Simulation summary

crystal & system & theory & remark & result \\
\hline
adsorbate-free Ge(001)-(2×1) & neutral Te atom on Ge's site, A = 1.28 nm² per surface cell & r2SCAN+rVV10 & this method missed its lab check; may include the trapping of the dopant's carrier & segregation energy from the ninth atomic layer to the second atomic layer (negative if favourable) -1.69 eV; segregation energy from the ninth atomic layer to the third atomic layer (under a dimer row) (negative if favourable) -1.09 eV; segregation energy from the ninth atomic layer to the fourth atomic layer (between the dimer rows) (negative if favourable) -0.61 eV; segregation energy from the ninth atomic layer to the sixth atomic layer (negative if favourable) -0.27 eV \\
clean Si(001)-(2×1) surface with Ge as the topmost atomic layer & neutral Al atom on Si's site, A = 2.36 nm² per surface cell & RPBE//r2SCAN+rVV10 & r2SCAN+rVV10 missed its lab check; may include the trapping of the dopant's carrier & segregation energy from the ninth atomic layer to the second atomic layer (negative if favourable) -0.44 eV; segregation energy from the ninth atomic layer to the third atomic layer (between the dimer rows) (negative if favourable) -0.37 eV; segregation energy from the ninth atomic layer to the third atomic layer (under a dimer row) (negative if favourable) -0.45 eV; segregation energy from the ninth atomic layer to the fourth atomic layer (between the dimer rows) (negative if favourable) -0.27 eV; segregation energy from the ninth atomic layer to the fourth atomic layer (under a dimer row) (negative if favourable) -0.12 eV; segregation energy from the ninth atomic layer to the sixth atomic layer (negative if favourable) -0.06 eV \\